First-principles data

Compound, Symmetry, Theory, Remark, Energy of mixing from Li and Cu in the Fm-3m structure [meV/atom]
Li3Cu, "Pm-3m, cubic", DFT (PBE), doubtful: it includes the strain energy of another functional's geometry, 32.27